crystal  symmetry  method  result
BaVS3  Pnma  r2SCAN  effective electron mass in the c direction 1.8 m₀; conduction-band effective mass along a 2.5 m₀; b-axis electron effective mass 3.6 m₀
Tl4TeSe5  I4/m  r2SCAN+rVV10  Tl 6s electron count per atom (filled states) 1.7; Tl 6s-band center vs. EF (occupied states) -5.05 eV; Tl 6p electron count per atom (filled states) 1.3; Te 5s electron count per atom (filled states) 1.9; Te 5s-band center vs. EF (occupied states) -11.71 eV; Te 5p electron count per atom (filled states) 3.4
triclinic Mg2Pd3Zn6  P-1  r2SCAN  unscreened Drude plasma frequency ħω_p 6.26 eV; unscreened plasma energy (minimum over polarisation directions) 5.24 eV; energy of the lowest-lying plasmon 12.54 eV; quasi-static Q_LSPR (−ε1/ε2) at 633 nm 0.74; solar absorptivity of the opaque material 29 %; VLT (10 nm film) 29 %
CaRh2Sb2  C2/m  r2SCAN  total DOS at the Fermi energy calculated with SOC 0.35 per eV per atom
orthorhombic Sc3AlSi2  Immm  r2SCAN  plasma energy ħω_p 3.30 eV; root-mean-square Fermi velocity 3.77 ×10⁵ m/s; ρ·λ 17.6 ×10⁻¹⁶ Ω m²; min. plasma freq. 2.15 eV; Drude plasma energy (maximum over directions) 4.33 eV; product of resistivity and electron mean free path along the most favourable axis 10.1 ×10⁻¹⁶ Ω m²
RbY(SO4)2  P-3  r2SCAN  avg. Bader vol. (Rb) 27.3 Å^3; avg. Bader vol. (Y) 12.6 Å^3; avg. Bader vol. (S) 3.5 Å^3; avg. Bader vol. (O) 17.7 Å^3
orthorhombic Cs2TcP2  Ibam  r2SCAN+rVV10  absolute value of the nuclear quadrupole coupling constant of technetium 23.1 MHz; Tc NQR frequency ν_NQR (highest line) 3.83 MHz; zz component of the P electric-field-gradient tensor in its principal axis system -4.99 ×10²¹ V/m²; EFG asymmetry parameter η at the P site 0.54
NbV3Ru2  Cmmm  r2SCAN  resistivity–mean free path product along the worst axis 16.2 ×10⁻¹⁶ Ω m²
monoclinic Rb2PaU2S6  C2/m  r2SCAN+rVV10 shifted to the HSE06 gap  refractive index at 589 nm for light polarized along b 1.82; principal refractive index at 589 nm (6° from a) 1.91; n (λ = 589 nm, E nearly ⊥ ab) 2.21
hexagonal Ca6InN5  P63/mcm  HSE06  calculated minimum direct band gap 1.52 eV; calculated band gap with SOC 1.51 eV
orthorhombic Cu2NiTeO6  I212121  r2SCAN+U  formation energy per atom -1.05 eV per atom
C2H6O6P2Pu  P21/c  r2SCAN+rVV10  absolute value of the spin moment μS at the Pu site (SOC included) 3.37 μB; net spin moment with SOC 3.84 μB per formula unit
orthorhombic CsRbAgBi  Ama2  r2SCAN+rVV10  formation energy per atom -0.40 eV per atom
TlSn2(PO4)3  R-3c  r2SCAN  avg. Bader vol. (Tl) 29.2 Å^3; avg. Bader vol. (Sn) 9.4 Å^3; avg. Bader vol. (P) 2.7 Å^3; avg. Bader vol. (O) 16.0 Å^3
hexagonal Mg2Pd3In3  P63/mcm  r2SCAN  imaginary part of the interband dielectric function at 0.5 eV 65; imaginary part of the interband dielectric function at 0.75 eV 46; imaginary part of the interband dielectric function at 1 eV 40; imaginary part of the interband dielectric function at 1.25 eV 36; imaginary part of the interband dielectric function at 1.5 eV 37; imaginary part of the interband dielectric function at 2 eV 25
monoclinic Co5Zn  C2/m  r2SCAN  zz component of the Zn electric-field-gradient tensor in its principal axis system 1.85 ×10²¹ V/m²; EFG asymmetry parameter η at the Zn site 0.42; absolute value of the nuclear quadrupole coupling constant of zinc 5.45 MHz; Zn NQR frequency ν_NQR (highest line) 1.58 MHz